Simulation summary

We ran ωB97M-V//ωB97X-D3(BJ) on gaseous CrO2H2 (name: dihydridodioxochromium) (remark: not checked against measurements; unsure, as CCSD(T) disagrees; the double hybrid and the other functionals disagree) and found that its vertical ionisation energy (VIE) is 12.09 eV, its adiabatic ionization energy (rearranged cation) is 7.76 eV, its vertical electron affinity is 2.80 eV, its adiabatic electron affinity EA_ad is 3.39 eV and its vertical photodetachment energy of the anion is 3.77 eV.